| Crystal | Space group | Method | Remark | Result |
|---|---|---|---|---|
| MnNiSi4 | P4/mmm | DFT-r2SCAN | - | density 4.886 g/cm³; mean distance to the nearest neighbour 2.360 Å; lattice constant a 2.753 Å; lattice constant c 10.13 Å; mean distance from the Ni site to its 8 nearest neighbours 2.394 Å |
| LiS8 | P-1 | rVV10 | - | density 2.258 g/cm³; mean distance to the nearest neighbour 1.995 Å; lattice constant a 5.194 Å; lattice constant b 6.439 Å; lattice constant c 6.546 Å; mean distance from the S site to its first shell of neighbours 1.928 Å |
| AlLaS2 | Pmn21 | DFT-HSE06 | - | density 4.427 g/cm³; mean distance to the nearest neighbour 2.540 Å; lattice constant a 3.989 Å; lattice constant b 7.515 Å; lattice constant c 5.756 Å; mean distance from S to its nearest neighbour 2.443 Å |
| AlAs4In3 | Pmm2 | DFT-HSE06 | - | density 5.170 g/cm³; mean distance to the nearest neighbour 2.551 Å; lattice constant a 4.240 Å; lattice constant b 8.487 Å; lattice constant c 5.990 Å; mean distance from As to its 4 nearest neighbours 2.598 Å |
| Ga4C3 | R-3m | DFT-r2SCAN | - | density 6.060 g/cm³; mean distance to the nearest neighbour 2.008 Å; lattice constant a 3.371 Å; lattice constant c 26.30 Å; mean distance from the Ga site to its first shell of neighbours 2.067 Å |
| AlGa2InSe6 | Cm | DFT-HSE06 | - | density 5.279 g/cm³; mean distance to the nearest neighbour 2.461 Å; lattice constant a 16.80 Å; lattice constant b 3.870 Å; lattice constant c 7.462 Å; β of the conventional cell 101.8 ° |
| YMnPb | P63/mmc | DFT-r2SCAN | - | density 8.147 g/cm³; mean distance to the nearest neighbour 2.969 Å; lattice constant a 4.852 Å; lattice constant c 7.019 Å; mean distance from the Y site to its 14 nearest neighbours 3.335 Å |
| C4Hf3Nb | Pm-3m | DFT-r2SCAN | - | density 11.57 g/cm³; mean distance to the nearest neighbour 2.298 Å; lattice constant a 4.596 Å; mean distance from the Nb site to its 6 nearest neighbours 2.298 Å |
| Sr2TiAlO6 | Fm-3m | DFT-r2SCAN | - | density 5.030 g/cm³; mean distance to the nearest neighbour 2.070 Å; lattice constant a 7.703 Å; mean distance from the Ti site to its 6 nearest neighbours 1.952 Å |
| HfPtS3Te | P3m1 | r²SCAN+D3(BJ) | - | density 7.239 g/cm³; mean distance to the nearest neighbour 2.530 Å; lattice constant a 3.697 Å; lattice constant c 11.58 Å; mean distance from the Hf site to its 6 nearest neighbours 2.556 Å |
| BaSiSr | P42/mmc | DFT-r2SCAN | - | density 3.497 g/cm³; mean distance to the nearest neighbour 3.392 Å; lattice constant a 5.554 Å; lattice constant c 7.789 Å; mean distance from the Ba site to its 4 nearest neighbours 3.392 Å |
| Cs4Cu4SeTe3 | Cm | DFT-HSE06 | - | density 4.073 g/cm³; mean distance to the nearest neighbour 2.869 Å; lattice constant a 11.54 Å; lattice constant b 10.79 Å; lattice constant c 8.672 Å; β of the conventional cell 109.5 ° |
| CsLiSe | P42/mmc | DFT-PBEsol | - | density 3.236 g/cm³; mean distance to the nearest neighbour 3.317 Å; lattice constant a 5.464 Å; lattice constant c 7.521 Å; mean distance from the Li site to its 4 nearest neighbours 3.317 Å |
| C2TaTi | Pmmn | DFT-r2SCAN | - | density 9.817 g/cm³; mean distance to the nearest neighbour 2.189 Å; lattice constant a 3.119 Å; lattice constant b 4.405 Å; lattice constant c 6.227 Å; mean distance from the Ti site to its 6 nearest neighbours 2.196 Å |
| Cu4MgS3Te2 | R3m | DFT-r2SCAN | - | density 4.945 g/cm³; mean distance to the nearest neighbour 2.358 Å; lattice constant a 3.812 Å; lattice constant c 50.43 Å; mean distance from the Cu site to its 4 nearest neighbours 2.344 Å |
| AlCuSeTe | I212121 | DFT-r2SCAN | - | density 5.044 g/cm³; mean distance to the nearest neighbour 2.474 Å; lattice constant a 5.830 Å; lattice constant b 5.835 Å; lattice constant c 11.50 Å; mean distance from Se to its 4 nearest neighbours 2.449 Å |
| Fe5V3 | R32 | DFT-r2SCAN | doubtful | density 7.302 g/cm³; mean distance to the nearest neighbour 2.366 Å; lattice constant a 6.503 Å; lattice constant c 8.049 Å; mean distance from the V site to its 14 nearest neighbours 2.687 Å |
| Al2Cd2GeN6Si | P1 | DFT-HSE06 | - | density 5.494 g/cm³; mean distance to the nearest neighbour 1.872 Å; lattice constant a 5.122 Å; lattice constant b 5.614 Å; lattice constant c 5.616 Å; mean distance from Si to its 4 nearest neighbours 1.757 Å |
| AlIn3P2 | Ibam | DFT-r2SCAN | - | density 5.037 g/cm³; mean distance to the nearest neighbour 2.552 Å; lattice constant a 6.711 Å; lattice constant b 11.77 Å; lattice constant c 7.238 Å; mean distance from the In site to its first shell of neighbours 3.173 Å |
| Hg3PbSe3Te | Cm | DFT-r2SCAN | - | density 7.893 g/cm³; mean distance to the nearest neighbour 2.674 Å; lattice constant a 8.469 Å; lattice constant b 8.933 Å; lattice constant c 7.447 Å; β of the conventional cell 118.8 ° |
| Ca2Pd3As | R-3m | DFT-r2SCAN | - | density 6.994 g/cm³; mean distance to the nearest neighbour 2.786 Å; lattice constant a 5.556 Å; lattice constant c 12.64 Å; mean distance from the Pd site to its 12 nearest neighbours 2.947 Å |
| As3GaIn3Sb | P3m1 | DFT-r2SCAN | - | density 5.503 g/cm³; mean distance to the nearest neighbour 2.605 Å; lattice constant a 4.311 Å; lattice constant c 14.26 Å; mean distance from the Sb site to its 4 nearest neighbours 2.765 Å |
| Si2TaTi | Amm2 | DFT-r2SCAN | - | density 7.951 g/cm³; mean distance to the nearest neighbour 2.471 Å; lattice constant a 3.678 Å; lattice constant b 3.465 Å; lattice constant c 9.341 Å; mean distance from the Ta site to its 7 nearest neighbours 2.632 Å |
| BiLa2SbY2 | Imma | DFT-r2SCAN | - | density 6.780 g/cm³; mean distance to the nearest neighbour 3.318 Å; lattice constant a 6.572 Å; lattice constant b 6.573 Å; lattice constant c 17.83 Å; mean distance from Bi to its 9 nearest neighbours 3.360 Å |